Computed values

compound; symmetry; system; method; remark; result
CsK₂CdF₅ (cesium potassium cadmium fluoride); No. 71; neutral cadmium-site vacancy (V_Cd), 36-atom cell; r2SCAN+D3(BJ)-ATM; -; "net magnetic moment of the simulation cell (spin only) 2 Bohr magnetons; largest atomic spin magnetic moment 0.228 Bohr magnetons"
Hg₂NiTeO₆; No. 148; neutral oxygen-site vacancy (V_O), 40-atom cell; BEEF-vdW; not the ground state; "net magnetic moment of the simulation cell (spin only) 8 Bohr magnetons; largest atomic spin magnetic moment 1.587 Bohr magnetons"
Z-phase TaCrN (100) surface; No. 129; 4.5 Å film; r2SCAN; doubtful; magnetic moment 0.46 μB/atom
In4Al2P2Sb3As; Pm; -; PBEsol; -; "threshold energy for strong absorption (10 per micrometer) 1.652 eV; 589 nm reflectivity 41.12 %; real part of the complex refractive index at 589 nm 4.205; extinction coefficient κ (λ = 589 nm) 1.215; real part of the complex refractive index at 193 nm 0.860; extinction coefficient κ (λ = 193 nm) 2.263"
YGa3; Pm-3m; (111) surface, 9.7 Å film; PBEsol; -; calculated band gap 0.00 eV
CaAu2In; P63/mmc; -; PBEsol; -; volume per atom 21.6 Å^3/atom
Ti₂MnFePt₂Ga₂; No. 115; iridium atom occupying a platinum lattice site (Ir_Pt) (site 2 of 2), 1 in 8; PBEsol; -; substitution energy -0.15 eV
intermetallic PtCu₂Al; No. 119; -; PBEsol; -; formation energy per atom -0.49 eV/atom
intermetallic NiAg₂Al₄; No. 107; neutral antisite nickel on the silver sublattice (Ni_Ag) (site 2 of 2), 35-atom cell; MGGAC; -; DOS within ~0.4 eV of EF 0.364 states/eV per atom
RuPdGaAl; Pmmm; neutral Pd vacancy, 32-atom cell; r2SCAN; -; "mean outward relaxation of the nearest neighbours around the defect -0.113 Å; maximum change in position of a host atom 0.129 Å"
intermetallic CrPd₃Cu₃ (0001) surface; No. 176; 11.0 Å film; PET-OMat-S (machine-learned potential); not the ground state; specific surface energy 1.33 J/m²
intermetallic MgZrIrIn; No. 216; aluminum atom occupying an indium lattice site (Al_In), 1 in 8; HISS; -; "calculated widest band gap in the vicinity of the Fermi level 1.231 eV; calculated HOMO-LUMO gap 1.231 eV"